Simulation summary

Al3Sn in Pm-3n, on the lattice of Zr3Sn by GGA-PBE → lowest zone-centre optic mode frequency (negative when imaginary) -52.35 cm^-1
trigonal CrRe2 in P-3m1, -1.2% biaxial strain in the (10-10) plane by GGA-PBE → density of states N(E) averaged over approximately EF ± 0.2 eV 1.118 states/eV per atom, energy relative to the unstrained structure 6.874 meV atom⁻¹, mean in-plane stress (negative in compression) -6.422 GPa
Au3Pd in Pmmn, on the lattice of Au3In by r²SCAN → density of states N(E) averaged over approximately EF ± 0.2 eV 0.314 states/eV per atom
α-TeVO4, +3% uniaxial strain along [100] by GGA-PBE (remark: doubtful) → CBM effective mass 2.22 m0